Computed values

Crystal	System	Method	Remark	Hole barrier from the Fermi level to the oxide's VBM [eV]
amorphous Al2O3 film with Pt(111) top and bottom electrodes	the stack's interface 2	HSE06 hybrid DFT	one small model of the interface; run without spin; this method failed its lab check on electron barriers	2.93
stack of monoclinic HfO2(010) between Pt(111) electrodes	the stack's interface 1	HSE06 hybrid DFT	one small model of the interface; run without spin; this method failed its lab check on electron barriers	2.94
stack of monoclinic HfO2(010) between W(110) electrodes	the stack's interface 2	DFT (PBEsol)	one small model of the interface; the same calculation in HSE06 failed its lab check on electron barriers	2.80
stack of monoclinic HfO2(001) between TaC(001) electrodes	the stack's interface 2	HSE06 hybrid DFT	one small model of the interface; this method failed its lab check on electron barriers	4.69
a stack of orthorhombic Hf0.5Zr0.5O2 between W(001) electrodes	interface 1	DFT (PBEsol)	one small model of the interface; the same calculation in HSE06 failed its lab check on electron barriers	3.28
a stack of amorphous ZrO2 between TiN(001) electrodes with 5.2 more O per nm²	interface 2	HSE06 hybrid DFT	one small model of the interface; this method failed its lab check on electron barriers	3.11
stack of monoclinic HfO2(010) between Mo(110) electrodes	the stack's interface 1	DFT (PBEsol)	one small model of the interface; the same calculation in HSE06 failed its lab check on electron barriers	3.10
stack of monoclinic HfO2(010) between TiN(001) electrodes with 7.5 more O per nm²	the stack's interface 2	r2SCAN meta-GGA	one small model of the interface; the same calculation in HSE06 failed its lab check on electron barriers	2.65